We ran rev-vdW-DF2 on the band of the O-H stretch of OH bonded to Si (the higher in wavenumber of 2 such; one mode per cell) at the reacting site before the step La-O-H* + HfCl4 → La-O-HfCl3* + HCl (earlier: LaCp3 binds at O-H and loses Cp as CpH, then H2O replaces the grafted group's Cp with OH, releasing CpH (twice)) on (101) surface of α-cristobalite SiO₂ with 4.9 Q³ silanols/nm² (1.6 nm² cell) (remark: such values missed their lab check in r2SCAN+rVV10; other bonds also changed, which the equation doesn't show) and found that its harmonic wavenumber is 3708 cm-1.
When the band of the N-H stretch of hydrogen-bonded NH2 bonded to Hf and Si (the lower in wavenumber of 2 such; one mode per cell) at the reacting site after the step N-HfCl3* + NH3 → N-HfCl2(NH2)* + HCl (earlier: HfCl4 binds at N-H and loses Cl as HCl) on β-phase Si₃N₄ (0001) surface with areal densities of 6.0 NH₂/nm² and 6.0 NH/nm² (1.5 nm² cell) is calculated with r²SCAN+rVV10 (remark: such values missed their lab check in r2SCAN+rVV10; the product may have lower forms), the harmonic wavenumber is 3194 cm-1 and the harmonic wavenumber with D in place of H is 2321 cm-1.